Calculated properties

Formula	Symmetry	System	Functional	Remark	Result
gaseous ZnCp2	-	name: bis(cyclopentadienyl)zinc	G0W0@ωB97X-D3(BJ)//ωB97X-D3(BJ)	not checked against measurements	binding energy of occupied level 2 (counted from the highest, with levels of like energy grouped) 8.4 eV; binding energy of occupied level 3 (counted from the highest, with levels of like energy grouped) 9.0 eV; binding energy of occupied level 4 (counted from the highest, with levels of like energy grouped) 12.4 eV; binding energy of occupied level 5 (counted from the highest, with levels of like energy grouped) 12.4 eV; binding energy of occupied level 6 (counted from the highest, with levels of like energy grouped) 13.2 eV; binding energy of occupied level 7 (counted from the highest, with levels of like energy grouped) 13.8 eV
Sc(Me-amd)Cp2 adsorbed on Al/Sc-terminated Al3Sc(111) precovered with 6.9 H per nm²	-	2.03 nm² cell, Me-amd: N,N'-dimethylacetamidinate	r2SCAN+rVV10//rev-vdW-DF2	the same calculation in rev-vdW-DF2 missed its lab check on clean surfaces; the search may have missed a lower arrangement of the layer	adsorption energy (negative if bound) -0.93 eV; change in adsorption energy from the clean surface (positive if weaker) 0.36 eV
P21/c monoclinic phase of HfO2 with Y dopants on 6.25% of cation sites and P co-dopants on 6.25%	-	stress-free, Hf28Y2P2O64 SQS supercell, one configuration	DFT (r2SCAN)	-	mean static permittivity (at fixed strain) 17.5; lowest principal static permittivity (at fixed strain) 14.7; middle principal static permittivity (at fixed strain) 16.9; highest principal static permittivity (at fixed strain) 20.9
IrF6(ad) → IrF5(ad) + F(ad) on Al/Ir-terminated IrAl(110) precovered with 3.9 × 10¹⁴ Al atoms/cm²	-	surface cell area 1.02 nm²	r2SCAN+rVV10//rev-vdW-DF2	the same calculation in rev-vdW-DF2 missed its lab check on clean surfaces' barriers; only an estimate, as no saddle converged	energy of the transition state relative to the gas-phase reactant -8.38 eV
α-quartz silica	-	boron at an interstitial site, spin magnetic moments of 1 and 0 μB in charge states +2 and +1, respectively, metastable in charge state +1	DD-r2SCAN + one-dimensional multiphonon theory with HSE06 coupling	one charge is never the lowest (negative U); one vibration describes it poorly; other routes probably dominate; depends on where the coupling is taken; such values missed their lab check badly, and real capture can be far faster	direct multiphonon capture cross-section at 300 K (electron capture at charge +2) 3.3e-22 cm²
beta-Si3N4 (10-10) (clean surface)	-	N atom (in C6H6N; bonded to H and C, and to Si of the surface) of reacted aniline (split into C6H6N (on Si) and H (on N)), coverage 0.76 × 10¹⁴ cm⁻²	PBEsol ΔSCF on r2SCAN+rVV10 geometries	its lab check passed, but had no case like this; other products may be lower	core-level N 1s binding energy (from the vacuum level of the adsorbate-free surface, calibrated to one measured line) 405.08 eV; core-level N 1s binding-energy shift (relative to the substrate's own line) 1.42 eV
rock salt magnesium oxide	-	lithium-boron pair (Li_Mg–B_Mg), charge +1, spin 1/2, about Cs symmetry, nucleus: O with 6 Mg at 2.08 to 2.14 Å, 2.89 Å from the atom with the most spin, mean of 2 alike	r2SCAN on HSE06 geometries	HSE06, which gave the structure, may spread the hole too far	quadrupole coupling eQVzz/h of ¹⁷O -0.75 MHz; net spin on the atom (in its Voronoi cell) 0.041 electrons
w-aluminum nitride	-	platinum dopant on an aluminum site, charge 0, spin 3/2, about C3v symmetry, nucleus: Al with 4 N at 1.87 to 1.89 Å, 3.1 Å from the atom with the most spin, mean of 3 alike	r2SCAN on HSE06 geometries	-	quadrupole coupling eQVzz/h of ²⁷Al 2.59 MHz; net spin on the atom (in its Voronoi cell) 0.008 electrons
reaction SiHCl3* → SiHCl2* + Cl* on Si-terminated NiSi2(111) precovered with 1.7 PF3 per nm²	-	surface cell area 1.15 nm²	rev-vdW-DF2	this method missed its lab check on clean surfaces' barriers; DFT didn't follow the whole path; it binds differently on the clean surface	energy of the transition state less that on the clean surface, both relative to the gas -0.08 eV
otherwise H-covered Si(110)	-	band of the bend of SiH bonded to three Si (4 modes per cell) at the reacting site after the step H2O(g) → OH* + H* (at two bonded surface atoms (bare Si and bare Si)), 1.3 nm² cell	r2SCAN+rVV10	the product may have lower forms	harmonic wavenumber (intensity-weighted mean) 634 cm-1; harmonic wavenumber with D in place of H 478 cm-1
amorphous In-Ga-Zn oxide (In:Ga:Zn = 3:1:1)	-	O atom (bonded to 2 In and 2 Ga; 3.66 Å from the defect) at an O vacancy with one H 3.6 Å away (charge -1; as H on metal; the missing O was bonded to 3 In; the metals nearest to the vacant site are Ga at 1.7 Å, In at 1.7 Å, In at 2.3 Å, In at 3.1 Å and In at 3.1 Å)	LAK on r2SCAN geometries	such values missed their lab check; a learned potential made the glass; it may ionize in a larger cell; metals trap two of the electrons, and in HSE06 such forms are almost never as stable as charge +1	quadrupole coupling C_Q of ¹⁷O -2.99 MHz
gaseous NiH(dmap)	-	name: (1-dimethylamino-2-propoxo)hydridonickel	ωB97M-V//ωB97X-D3(BJ)	not checked against measurements; the ion is at best metastable	adiabatic ionization energy 8.01 eV
Br-doped CdTe (F-43m, 2.3×10²⁰ cm⁻³, 1.56% of Te sites substituted)	-	periodic dopant array, charge state q = 0, cell fixed to the undoped r2SCAN+rVV10 lattice, no SOC	LAK on r2SCAN geometries	not checked against measurements	dopant scattering potential for electrons (rms matrix element times cell volume, between states 0.42 Å⁻¹ apart and 0.82 eV from the band edge) 210 eV Å³
SiC (silicon carbide)	F-43m, no. 216	interstitial sodium at the 90° Shockley partial with an silicon core, Burgers vector 1/6⟨112⟩, line along ⟨110⟩, glide plane (111), core structure: glide set, with the double-period reconstruction, one defect per 12.3 Å of line	DFT (r2SCAN)	this method missed its lab check in Si	binding energy to the dislocation (positive if they attract, Fermi level 0.52 eV above the valence band) 3.21 eV; binding energy to the dislocation (positive if they attract, Fermi level 1.72 eV above the valence band) 3.21 eV
dissociation of adsorbed cyclo[C(CH3)CCCHCH(O)] into cyclo[C(CH2)CCCHCH(O)]* and H* on Ir(100)	-	-	rev-vdW-DF2	this method missed its lab check	activation barrier from the adsorbed reactant 0.74 eV
amorphous indium-gallium oxide (2:1 In:Ga)	-	O atom (bonded to 3 In and 1 Ga; 3.30 Å from the defect) at an O vacancy (charge 0; the missing O was bonded to 2 In and 2 Ga; nearest metals Ga at 1.6 Å, In at 2.1 Å, Ga at 2.2 Å, In at 2.4 Å and Ga at 3.4 Å)	LAK on r2SCAN geometries	such values missed their lab check; a learned potential made the glass; the structure isn't a minimum in HSE06	quadrupole coupling C_Q of ¹⁷O -2.83 MHz
HfO2	Pca21	Mg on Hf's site next to Sc on Hf's site, charge 0, spin 1/2, about C1 symmetry, nucleus: Hf with 7 O at 2.05 to 2.21 Å, 2.16 Å from the atom with the most spin	PBEsol on HSE06 geometries	a lower, rearranged state exists; the electron may be partly the host's own	net spin on the atom (in its Voronoi cell) -0.011 electrons
amorphous indium-zinc oxide (2:1 In:Zn)	-	In atom (neighbours O at 2.05, 2.11, 2.12, 2.20 and 2.33 Å; nearest metal Zn at 3.03 Å; 2.74 Å from the defect) at interstitial H (charge +1; as a hydroxyl; nearest metals In at 2.6 Å, In at 2.6 Å, In at 2.7 Å, Zn at 2.8 Å and Zn at 2.9 Å)	HSE06 ΔSCF on r2SCAN geometries	not checked against measurements; a learned potential made the glass; without the cell's charged background, about 0.2 eV higher per unit of positive charge	core-level In 3d binding-energy shift (relative to its element's mean in the defect-free film) 0.33 eV
Mg-doped wurtzite BeO with Mg on 8.33% of cation sites	-	stress-free, one Be44Mg4O48 SQS, homogeneous ferroelectric reversal along the path through the layered-hexagonal nonpolar reference	DFT-PBEsol	-	spontaneous polarization (half the charge switched along c) 117.0 μC/cm²
the reaction H2O2* + Cl* → OOH* + HCl* on Rh(111) precovered with 6.0 Cl per nm²	-	1.01 nm² cell	harmonic transition-state theory on RPBE//rev-vdW-DF2	an adsorbed state may be short-lived; only an estimate, as no saddle converged	log10 of the forward rate constant in s⁻¹ (200 °C, per site at unit coverages) 0.7; log10 of the forward rate constant in s⁻¹ (300 °C, per site at unit coverages) 2.6; log10 of the forward rate constant in s⁻¹ (400 °C, per site at unit coverages) 3.9; log10 of the backward rate constant in s⁻¹ (300 °C, per site at unit coverages) 10.6
HfZrO4 (HZO)	Pc, no. 7	tantalum-carbon pair (Ta_Hf–C_O), polar orthorhombic phase, Hf and Zr in alternate (001) planes, charge -1, on the O site with 2 Hf at 2.12 to 2.24 Å and 2 Zr at 2.15 to 2.26 Å, atom: C with 1 Ta at 1.94 Å, 2 Zr at 2.15 to 2.22 Å and 1 Hf at 2.22 Å, part of the defect	DFT (r2SCAN)	-	Bader charge of C (ground state) -1.66 e
zircon (ZrSiO4)	-	hydrogen-yttrium pair (H_i–Y_Zr), net charge 0 e	DFT (r2SCAN)	-	Bader charge of O (one atom 1.2 Å from the defect's centre) -1.50 e; Bader charge of O (one atom 1.8 Å from the defect's centre) -1.51 e; Bader charge of O (one atom 2.2 Å from the defect's centre) -1.50 e; Bader charge of O (one atom 2.3 Å from the defect's centre) -1.51 e; Bader charge of Si (one atom 2.3 Å from the defect's centre) 3.18 e; Bader charge of Si (one atom 2.8 Å from the defect's centre) 3.18 e
a-InGaZnO (In:Ga:Zn = 5:1:6)	-	H on metal at interstitial H (charge -1)	HSE06 on r2SCAN geometries	such values missed their lab check, which had only other elements; a learned potential made the glass; some sites include a lasting rearrangement of the glass; most sites probably have a lower form	size of the quadrupole coupling C_Q of ²H (mean over the 3 sites where it's bonded to 1 In and 2 Zn) 0.059 MHz; size of the quadrupole coupling C_Q of ²H (mean over the 6 sites where it's bonded to 2 Zn) 0.054 MHz
amorphous In-Ga oxide (In:Ga = 1:1)	-	O atom (bonded to 1 In and 2 Ga; 2.89 Å from the defect) at interstitial H (charge -1; as a hydroxyl; nearest metals Ga at 2.4 Å, Ga at 2.6 Å, Ga at 2.6 Å, In at 2.7 Å and In at 3.4 Å)	LAK on r2SCAN geometries	such values missed their lab check; a learned potential made the glass; metals trap two of the electrons, and in HSE06 such forms are almost never as stable as charge +1; the sign means little, as η is near 1	quadrupole coupling C_Q of ¹⁷O 2.83 MHz